Simulation summary

At the PET-OMat-S (machine-learned potential) level, Zr3V2CN4 (space group P3m1) (remark: without LO-TO splitting) shows a highest optical phonon frequency at Γ of 648 cm⁻¹. According to TPSS, MgSc2Pd3 (space group P4/mmm) (remark: doubtful) has a mean density of states in a window of roughly ±0.2 eV centred on EF of 0.492 states/eV per atom. According to r²SCAN+D3(BJ)-ATM, NNbSiW (space group No. 25) has a volume of 13 Å³ per atom. At the PET-OMat-S (machine-learned potential) level, Al3AsBi3In (space group No. 38) shows a ΔHf of 0.0 eV atom⁻¹.